Simulation summary

compound; space group; case; theory; formation energy [eV per atom]
Ag2NaPS4; I-42m, no. 121; -; DFT-r2SCAN; -0.5
F8Na2Pu; I4/mmm, no. 139; -; DFT-r2SCAN; -3.0
MnCrO4; Cmmm; -; r2SCAN+U; -1.9
CsRbO; F-43m; -; r2SCAN+rVV10; -1.1
C3GeV2W2; P-6m2, no. 187; nonmagnetic calculation; DFT-r2SCAN; -0.2
AgFeO4Si; I-4, no. 82; -; r2SCAN+rVV10; -1.9
AsO4Sb; P21/c, no. 14; -; DFT-r2SCAN; -1.3
Al6C7N2Si4; R-3m, no. 166; nonmagnetic calculation; DFT-r2SCAN; -0.4